DFT results

Crystal	Symmetry	Case	Functional	DOS near E$_{F}$ (about ±0.4 eV) [states/eV per atom]	Spin polarisation of the electronic states near the Fermi level [%]	Total magnetic moment per cell [μB]	Largest single-site spin moment (m$_{max}$) [μB]
Mg2RuCoSb2	C2/c	neutral Ru-on-Sb antisite, 24-atom cell	r2SCAN meta-GGA	0.520	4.52	4.601	1.275